DFT results

ordered HgSe$_{0.5}$Te$_{0.5}$ (space group R3m), +3% biaxial strain in the (11-20) plane; HSE06; mean atomic volume: 34 Å^3/atom
LaPdIn2Si (space group Imm2); PBEsol; DOS within ~0.2 eV of E$_{F}$: 0.260 states/eV per atom; Hill-averaged shear modulus G$_{H}$: 38.90 GPa; Hill Young's modulus E$_{H}$: 101.7 GPa; polycrystalline Poisson's ratio ν (Hill average): 0.307; longitudinal sound speed in the polycrystalline material: 4.239 km/s; polycrystalline transverse sound velocity: 2.238 km/s
Ir$_{2}$Mg$_{3}$ (space group P$\bar{3}$m1); PET-OMat-S (machine-learned potential); mean atomic volume: 18 Å^3/atom
Mg$_{3}$Cd$_{3}$Se$_{2}$Te$_{4}$ (space group P3m1), -0.5% biaxial strain in the (0001) plane; PBEsol (remark: doubtful); average ε$_{∞}$: 6.780; long-wavelength index of refraction (isotropic average): 2.604
Nb$_{3}$VC$_{2}$N$_{2}$ (space group R$\bar{3}$m); HISS; DOS within ~0.2 eV of E$_{F}$: 0.382 states/eV per atom
Cr$_{2}$AlB (space group P6$_{3}$/mmc), -0.8% uniaxial strain along [11-20]; r2SCAN; mean atomic volume: 11 Å^3/atom
NbMo$_{3}$CN$_{3}$ (space group P3m1); SevenNet-l3i5 (machine-learned potential); Hill-averaged shear modulus G$_{H}$: 117.4 GPa; Hill Young's modulus E$_{H}$: 316.1 GPa; single-crystal elastic constant C11: 490.7 GPa; single-crystal elastic constant C12: 272.9 GPa; single-crystal elastic constant C13: 216.6 GPa; single-crystal elastic constant C33: 720.4 GPa
In4P3Sb (space group R3m); GFN1-xTB (tight binding) (remark: without LO-TO splitting); highest Γ-point phonon frequency: 337 cm⁻¹
Cd$_{2}$Sn$_{2}$S$_{3}$Se (space group Cm); r2SCAN; bulk modulus B: 51 GPa
Sc$_{3}$Zn$_{2}$Sn (space group P4/mmm); SevenNet-0 (machine-learned potential); mean atomic volume: 20 Å^3/atom
CoIn$_{2}$SnBi (space group P3m1); HSE06; computed band gap E$_{g}$: 0.0 eV
TaNb$_{3}$C$_{3}$ (space group R3m); MACE-MPA-0 (machine-learned potential); frequency of the lowest Γ-point optical mode (negative values denote imaginary frequencies): 68.88 cm⁻¹